Simulation summary

At the r2SCAN level, substitutional Pt on the Ga site in zinc-blende GaP (net spin 0 μB at charge -1 and 1 μB at charge -2) (remark: the spin is unsure; a lower electronic state was found; such energies were too low in their lab check) shows a vertical emission energy for recombination of a conduction band electron with the defect in charge state -1 of 0.44 eV, a vertical optical transition energy for electron ionization at q = -2 of 0.87 eV, a vertical emission energy for radiative hole capture at charge state -2 of 0.97 eV and a vertical photoionization energy for hole emission from charge state -1 of 1.41 eV. At the HSE06 level, the H-W pair (Hᵢ–W_Hf) in monoclinic HfO₂ (net spin 1 μB at charge 0 and 2 μB at charge -1) (remark: the host also self-traps holes; such energies were too low in their lab check) shows a vertical emission energy for radiative hole capture at charge state -1 of 3.33 eV.